Simulation summary

Crystal & Symmetry & System & Theory & Calculated bandgap energy [eV] & measured \\
\hline
NH₄Cu₂F₅ & No. 9 & - & HSE & 4.66 & - \\
Li₇Bi₂S₃Br₇ & No. 156 & - & HSE & 0.77 & - \\
Al₄O₅Cl₂ & No. 71 & - & HSE06+D3 & 5.92 & - \\
lutetium tantalate (LuTaO₄) & No. 30 & - & HSE & 5.41 & - \\
KLuZnSe₃ & No. 63 & - & GW (G0W0 from HSE06) & 3.96 & - \\
CsCrO₂ & No. 33 & - & r2SCAN+U & 0.40 & - \\
1T-Lu2CCl2 & P-3m1 & - & r²SCAN & 1.19 & - \\
KTlPb₂S₃ & No. 11 & - & HSE & 1.46 & - \\
K₂VAsO₅ & No. 6 & start: HSE06 & GW (G0W0 from HSE06) & 3.71 & - \\
KPt₄SiAs₂ & No. 123 & - & r²SCAN & 0.00 & - \\
La₃Zn & No. 221 & - & r²SCAN & 0.00 & - \\
CaIrNbO6 & P21 & - & r2SCAN+rVV10 & 0.00 & - \\
CdVF₄ & No. 13 & - & r2SCAN+U & 0.64 & - \\
RbNaPb2Se3 & C2 & - & HSE & 1.96 & - \\
TlBi2O4I & P4/mmm & - & an optimally tuned hybrid with spin-orbit coupling & 2.28 & - \\
ScAl₂ & No. 141 & - & r²SCAN & 0.00 & ScAl2 (C15 (Cu2Mg type), Fd-3m): band gap = 0 eV (a metal, no gap) \\
Rb₂CuInBr₆ & No. 148 & - & HSE & 0.73 & - \\
barium hexafluorozirconate (BaZrF₆) & No. 176 & - & r2SCAN+rVV10 & 7.76 & - \\
RbMnCrSe₂ & No. 119 & - & HSE & 1.01 & - \\
K5Ag2Se2Cl3 & I4/mmm & start: r²SCAN & GW (G0W0 from r2SCAN) & 2.28 & - \\
Cs₃Ag₃Sb₂ & No. 166 & - & HSE & 1.78 & - \\
CsInTe₂ & No. 140 & - & HSE & 2.00 & band gap = 2.16 eV \\
BaB₂O₃F₂ & No. 157 & - & GGA-PBE & 6.71 & - \\
AgHgOBr & No. 14 & - & HSE & 1.90 & - \\
RbLu2F7 & Imma & - & HSE & 6.91 & - \\
Tl₄SBr₂ & No. 99 & - & HSE & 1.19 & - \\
RbLaF₄ & No. 123 & - & r2SCANh & 8.19 & - \\
NaGdRhH₆ & No. 216 & - & r²SCAN & 0.00 & - \\
Na2Pd3Se4 & Immm & - & HSE & 1.01 & - \\
Pt₄AlSi & No. 166 & - & r²SCAN & 0.00 & - \\
NaZnP & No. 198 & - & HSEsol & 1.94 & - \\
V₅P₃N & No. 193 & - & r²SCAN & 0.00 & - \\